Calculated properties

β-NaFeO2, transition: Néel / r²SCAN linear response, Monte Carlo / Néel point calculated by the linear-response method: 978 K [experiment: Néel temperature 723 K (β, orthorhombic)]
Ca3Cu2O4Br2 in I4/mmm / r²SCAN linear response, Monte Carlo / Néel point calculated by the linear-response method: 262 K
K2ReBr2Cl4 in I4/mmm, No. 139, transition: Néel / r²SCAN linear response, Monte Carlo / Néel point calculated by the linear-response method: 24 K
CuFeO(OH)2F in Cc, transition: Néel / r²SCAN linear response, Monte Carlo / Néel point calculated by the linear-response method: 359 K